Computed values

compound  space group  functional  volume per atom [Å³/atom]
ScY$_{3}$O  Pm$\bar{3}$m  PET-OMAD-S (machine-learned potential)  22.2